AsOCl [No. 5] by r2SCAN+rVV10 shifted to the HSE06 gap → n(589 nm) at 46° from c 1.81, index of refraction for b-polarized light (589 nm) 1.91, refractive index for 589 nm light polarised at an angle of 30° to the a-axis 2.12
Ir3Zn7 [No. 12] by DFT-r2SCAN → iridium 5d occupation number per atom 8.6, Ir 5d-band center vs. EF (occupied states) -2.71 eV, zinc 3d occupation number per atom 10, Zn 3d-band center vs. EF (occupied states) -7.70 eV
Na3Tl3SnCl8 [No. 166] by r2SCAN + SOC → valence-band spin splitting 0.00 meV, coefficient α of the SOC-induced valence-band spin splitting 0.00 eV Å, conduction-band spin splitting 0.00 meV, spin-splitting parameter α of the conduction band 0.00 eV Å
Li2Co12P7 [P-6] by DFT-r2SCAN → single-crystal elastic constant C11 327 GPa, single-crystal elastic constant C12 147 GPa, single-crystal elastic constant C13 137 GPa, single-crystal elastic constant C33 260 GPa, single-crystal elastic constant C44 115 GPa
PaRuV2O8 [No. 65] by r2SCAN+U → electron effective mass along [010] 5.2 mₑ, electron effective mass along [100] 6.3 mₑ, c-axis electron effective mass 46 mₑ
LaYIn2 [No. 123] by DFT-r2SCAN → lanthanum 5d occupation number per atom 2.3, La 5d-band center vs. EF (occupied states) -1.93 eV, lanthanum 4f occupation number per atom 0.1, La 4f-band center vs. EF (occupied states) -1.21 eV, yttrium 4d occupation number per atom 2.0, Y 4d-band center vs. EF (occupied states) -1.84 eV
Cs2KGaP2 [No. 72] by r2SCAN+rVV10 → electron effective mass along [100] 0.20 mₑ, c-axis electron effective mass 0.27 mₑ, electron effective mass along [010] 0.28 mₑ
Ag4Au5 [No. 139] by DFT-r2SCAN → PDOS(EF) of silver 4d orbitals per eV per atom of Ag 0.041, PDOS(EF) of gold 5d orbitals per eV per atom of Au 0.067